## MnFe2Si [Fm-3m]
PBEsol+DMFT results
maximum long-time d-shell magnetic moment in the paramagnetic phase: 2.698 μB
maximum short-time (τ = 0) d-shell moment: 3.035 μB

## HfSe$_3$ (hafnium triselenide) [P2$_1$/m, #11], ruthenium substitutional on hafnium, sublattice concentration 1/8
PBEsol+DMFT results
maximum long-time d-shell magnetic moment in the paramagnetic phase: 0.023 μB
maximum short-time (τ = 0) d-shell moment: 1.395 μB

## Ni$_2$DyP$_2$ [I4/mmm, #139], yttrium substitutional on dysprosium, sublattice concentration 1/5
PBEsol+DMFT results
maximum long-time d-shell magnetic moment in the paramagnetic phase: 0.032 μB
maximum short-time (τ = 0) d-shell moment: 0.962 μB

## V3Co2Ga2 [R-3m]
PBEsol+DMFT results
maximum long-time d-shell magnetic moment in the paramagnetic phase: 0.453 μB
maximum short-time (τ = 0) d-shell moment: 1.889 μB

## MnTiSc$_2$Si$_2$ [P-4m2, #115], neutral manganese self-interstitial, cell size N$_{atoms}$ = 24
PBEsol+DMFT results
maximum long-time d-shell magnetic moment in the paramagnetic phase: 0.812 μB
maximum short-time (τ = 0) d-shell moment: 2.168 μB

## NiSrTeO$_6$ [P312, #149]
PBEsol+DMFT results
maximum long-time d-shell magnetic moment in the paramagnetic phase: 0.013 μB
maximum short-time (τ = 0) d-shell moment: 1.170 μB

## AlFe$_2$Mo [Fm-3m, #225], chromium substitutional on molybdenum, sublattice concentration 1/8
PBEsol+DMFT results
remark: not the ground state
maximum long-time d-shell magnetic moment in the paramagnetic phase: 1.933 μB
maximum short-time (τ = 0) d-shell moment: 2.650 μB

## Ni$_3$CuPd$_4$Mn [Fmm2, #42]
PBEsol+DMFT results
maximum long-time d-shell magnetic moment in the paramagnetic phase: 3.851 μB
maximum short-time (τ = 0) d-shell moment: 3.960 μB

## CuAl2-type iron distannide, titanium substitutional on iron, 25% Ti doping
PBEsol+DMFT results
remark: not the ground state
maximum long-time d-shell magnetic moment in the paramagnetic phase: 1.944 μB
maximum short-time (τ = 0) d-shell moment: 2.326 μB

## Al$_5$Cu$_2$NiIr$_2$ [Amm2, #38]
PBEsol+DMFT results
maximum long-time d-shell magnetic moment in the paramagnetic phase: 0.034 μB
maximum short-time (τ = 0) d-shell moment: 0.932 μB

## La3RhIn4 [Im-3m]
PBEsol+DMFT results
maximum long-time d-shell magnetic moment in the paramagnetic phase: 0.294 μB
maximum short-time (τ = 0) d-shell moment: 1.234 μB
quasiparticle mass renormalisation: 1.124

## RhFeSrAs$_2$ [I-4m2, #119], neutral arsenic on the iron site, cell size N$_{atoms}$ = 25
PBEsol+DMFT results
maximum long-time d-shell magnetic moment in the paramagnetic phase: 0.548 μB
maximum short-time (τ = 0) d-shell moment: 1.865 μB

## chromium aluminum carbide MAX phase [P6$_3$/mmc, #194], silicon substitutional on chromium, sublattice concentration 1/16
PBEsol+DMFT results
maximum long-time d-shell magnetic moment in the paramagnetic phase: 0.703 μB
maximum short-time (τ = 0) d-shell moment: 2.060 μB

## Ti$_3$LaBa$_2$O$_9$ [P2/m, #10]
PBEsol+DMFT results
maximum long-time d-shell magnetic moment in the paramagnetic phase: 0.174 μB
maximum short-time (τ = 0) d-shell moment: 1.241 μB

## α-molybdenum diboride [P6/mmm, #191]
PBEsol+DMFT results
maximum long-time d-shell magnetic moment in the paramagnetic phase: 0.143 μB
maximum short-time (τ = 0) d-shell moment: 1.750 μB

## RuAsSe [P2$_1$/c, #14], chlorine substitutional on selenium, sublattice concentration 1/12
PBEsol+DMFT results
maximum long-time d-shell magnetic moment in the paramagnetic phase: 0.239 μB
maximum short-time (τ = 0) d-shell moment: 1.422 μB

## Fe$_4$MoTa [F-43m, #216], neutral iron on the tantalum site, cell size N$_{atoms}$ = 24
PBEsol+DMFT results
maximum long-time d-shell magnetic moment in the paramagnetic phase: 1.128 μB
maximum short-time (τ = 0) d-shell moment: 2.119 μB

## TiHf$_4$N$_5$ [I4/m, #87]
PBEsol+DMFT results
maximum long-time d-shell magnetic moment in the paramagnetic phase: 0.239 μB
maximum short-time (τ = 0) d-shell moment: 1.481 μB
quasiparticle mass renormalisation: 1.142

## AlB2-type titanium diboride, lead substitutional on titanium, 12.5% Pb doping
PBEsol+DMFT results
maximum long-time d-shell magnetic moment in the paramagnetic phase: 0.091 μB
maximum short-time (τ = 0) d-shell moment: 1.563 μB

## Pd$_8$Fe$_2$Sb [C2/m, #12], (100) face, d$_{slab}$ = 13.3 Å
PBEsol+DMFT results
maximum long-time d-shell magnetic moment in the paramagnetic phase: 3.065 μB
maximum short-time (τ = 0) d-shell moment: 3.139 μB

## CdCo$_3$N [Pm-3m, #221], carbon substitutional on nitrogen, sublattice concentration 1/7
PBEsol+DMFT results
maximum long-time d-shell magnetic moment in the paramagnetic phase: 0.781 μB
maximum short-time (τ = 0) d-shell moment: 1.550 μB

## Cd$_{11}$AlFe$_2$ [Cm, #8]
PBEsol+DMFT results
maximum long-time d-shell magnetic moment in the paramagnetic phase: 1.987 μB
maximum short-time (τ = 0) d-shell moment: 2.318 μB
quasiparticle mass renormalisation: 3.818

## NbYSi [I4/mmm, #139], (100) face, d$_{slab}$ = 7.9 Å
PBEsol+DMFT results
maximum long-time d-shell magnetic moment in the paramagnetic phase: 0.275 μB
maximum short-time (τ = 0) d-shell moment: 1.806 μB
quasiparticle mass renormalisation: 1.062

## NiFeAs [P31m, #157], neutral arsenic monovacancy (next to 6 Fe and 3 Ni), cell size N$_{atoms}$ = 27
PBEsol+DMFT results
remark: not the ground state
maximum long-time d-shell magnetic moment in the paramagnetic phase: 2.396 μB
maximum short-time (τ = 0) d-shell moment: 2.657 μB